Task: estimate the r2SCAN+rVV10 result for Gd_1 on Ag(111).
Answer: shortest distance to an Ag atom at the transition state of the lowest-barrier hop 2.78 Å, hTS of the easiest hop (zero at the clean surface's outermost atom) 2.17 Å, q_Bader at the saddle point of the easiest hop 1.23 e and adatom spin moment magnitude (Hirshfeld) at the lowest-barrier hopping saddle point 7.76 μB

Q: What does r2SCAN+rVV10 give for a single Co adatom on one layer of pseudomorphic Ag on Mo(110) (remark: the clean slab's structure differs between functionals; the added element's arrangement is assumed)?
A: The shortest distance to an Ag atom at the most stable adsorption site is 2.55 Å, the adsorption height at the most stable site, measured from the clean surface's topmost atom is 1.82 Å, the Bader partial charge at the energetically preferred site is 0.21 e and the abs(μ_spin) on the adatom (Hirshfeld, lowest site) is 2.19 μB.